Li2MgGeSe4 (I-4) was studied in PBEsol, where its hole mass (harmonic mean over directions) equals 0.512 m_e, its shear modulus (Hill average) equals 12.60 GPa, its Young's modulus (Hill average) equals 33.68 GPa, its elastic constant C11 equals 45.48 GPa, its elastic constant C12 equals 25.15 GPa and its elastic constant C13 equals 30.92 GPa.